DFT results

We ran transition-state theory on optB88-vdW//r²SCAN+rVV10 (no better than guessing on published processes) on the initial uptake of tetrakis(ethylmethylamido)hafnium with no inhibitor on Si(100)-(2×1) surface with one OH and one H per dimer, all OH on one side of the row, against amorphous SiO2 with an OH density of 4.1 per nm² (precursor at 10 Pa) (remark: r2SCAN+rVV10 missed its lab check on sticking probabilities; first steps on ideal surfaces, not a film's selectivity; one patch of a glass that a learned potential made; the slab has a lower form; this approach missed its lab check on selectivity; uptake on SiO2 may be too high; uptake on hydroxylated Si may be too high) and found that its log10 of the uptake rate on hydroxylated Si over that on SiO2 (150 °C) is 0.0, its log10 of the uptake rate on hydroxylated Si over that on SiO2 (250 °C) is 0.0 and its log10 of the uptake rate on hydroxylated Si over that on SiO2 (350 °C) is 0.0.